First-principles data

Q: What does GGA-PBE give for the (112̄0) face of magnesium indium aluminum oxide (MgInAlO₄) (R3m, rhombohedral) (6.6 Å film) (remark: doubtful: it includes the strain energy of another functional's geometry)?
A: The surface formation energy is 1.13 J m-2.

Q: What does PET-OMat-S (machine-learned potential) give for a Ni-on-Co substitution (NiCo) in ordered Ta₀.₅Nb₀.₅Co₂ (F4̄3m, cubic) (1 in 16)?
A: The energy of substitution is -0.05 eV.